DFT results

hydroxylated monoclinic HfO2(-111), with 2.3 terminal OH and 2.3 bridging OH per nm², surface O atom (bonded to Hf, and to W of the adsorbate; accepting an H bond from O; level with the adsorbate-free surface's top heavy atom) beside the adsorbed product of the step O-H* + W(NtBu)2(NMe2)2 → O-W(NtBu)2(NMe2)* + HNMe2, coverage 0.76 per nm² / HSE06 ΔSCF on r²SCAN+rVV10 geometries (remark: its lab check passed, but had no case like this; the product may have lower forms) / O 1s binding energy (referenced to the vacuum level of the adsorbate-free surface, calibrated to one measured line) 535.32 eV / XPS chemical shift of O 1s from the substrate component 0.13 eV